{"formula": "BiSb3Se3STe2", "case": "freestanding sheet", "xc": "PBE", "enthalpy of mixing from the two-dimensional end members BiSb3Se4Te2 and BiSb3S4Te2 of the same structure type [meV atom⁻¹]": 2.098}